First-principles data

Within LAK on r2SCAN geometries, a Zn atom (bonded to 4 O at 1.91 to 2.02 Å) (the lower in coupling of 2 such) in reduced-density amorphous InGaZnO4 (ρ = 5.24 g cm⁻³) (quenched structure 7, no defects) (remark: such values missed their lab check; a learned potential made the glass) is found to have a quadrupole coupling C_Q of ⁶⁷Zn of -19.3 MHz.